Re4S2Te3Se3 in Pm by r²SCAN+rVV10 → density of states within about 0.4 eV of the Fermi energy 0.283 states/eV per atom, isotropic shear modulus μ (Hill approximation) 30.95 GPa, aggregate Young's modulus Y (VRH) 76.89 GPa, Voigt-Reuss-Hill Poisson ratio ν_VRH 0.242